At the r²SCAN+rVV10//rev-vdW-DF2 level, Al(CH3)3F* → Al(CH3)2F* + CH3* on Rh(111) (remark: the same calculation in rev-vdW-DF2 missed its lab check; a bond is so stretched that an adsorbate may be little more than its pieces; a pose with a barely broken bond is lower; the path may not begin at the reactant's pose; DFT didn't follow the whole path; the slab's lower magnetic state isn't used) shows an activation barrier relative to the adsorbed reactant of 0.00 eV. At the r2SCAN level, an O atom (bonded to 2 In, 1 Ga and 1 Zn; to 2 In and 1 Ga without the defect; 2.85 Å from the defect) at interstitial H (charge -1; as a hydroxyl; nearest metals In at 2.4 Å, Zn at 2.5 Å, Ga at 2.6 Å, Zn at 2.9 Å and In at 3.0 Å) in amorphous InGaZnO4 (a-InGaZnO4) (remark: not checked against measurements; a learned potential made the glass; the structure isn't a minimum in HSE06; it may ionize in a larger cell; metals trap two of the electrons, and in HSE06 such forms are almost never as stable as charge +1; without the cell's charged background, about 0.2 eV higher per unit of positive charge; with the core hole its sign may differ) shows an initial-state oxygen 1s core-electron binding energy minus its mean value in the film without defects of -0.62 eV and an initial-state O 1s core-level shift (CLS) from the same atom's binding energy in the pristine structure of -0.27 eV. According to transition-state theory on optB88-vdW//r²SCAN+rVV10, the reaction O-H* + InCp → O-In* + CpH (InCp = (cyclopentadienyl)indium) at a full inhibitor layer of (dimethylamino)trimethylsilane (bound by SiMe3(NMe2) + H* → SiC3H9* + C2H7N; 2.8 per nm²), less one molecule per cell, on OH-terminated amorphous SiO2 (4.1 OH nm⁻²) (1.45 nm² cell, gas at 10 Pa) (remark: not checked against measurements; one patch of a glass that a learned potential made; the slab has a lower form; with estimated vibrations) has an Arrhenius activation energy of the surface reaction starting from the adsorbed state at 250 °C of 0.72 eV, a log10 k_fwd (k_fwd in s⁻¹, adsorbed reactant) at 250 °C of 5.9, a log10 of the reverse rate constant in s⁻¹ at 250 °C of 6.9, an Arrhenius desorption energy E_des of the gaseous product, T = 250 °C of 0.55 eV, a lg(k_des/s⁻¹) for gaseous product desorption, T = 250 °C of 10.5 and a log10 of the reactive sticking coefficient at 250 °C of -4.0. According to rev-vdW-DF2, the surface reaction CNH2(ads) → NH2(ads) + C(ads) on Si-terminated IrSi(011) (lattice constants b < a < c) (remark: this method missed its lab check) has an activation barrier relative to the adsorbed reactant of 1.30 eV.